Simulation summary

SnCdSe₂ (tin cadmium selenide) [P4/mmm, #123] (using the SnGeSe₂ cell parameters) was studied in r2SCAN meta-GGA, where its density of states within about 0.2 eV of the Fermi level equals 0.169 states/eV per atom and its mean Fermi velocity equals 7.456 10⁵ m/s.
Within DFT-LDA, ordered Sn₀.₂₅Si₀.₂₅Ge₀.₅ [R3m, #160] (+2.4% [0001] uniaxial strain, lateral dimensions fixed) is found to have a density of states within about 0.2 eV of the Fermi level of 0.077 states/eV per atom.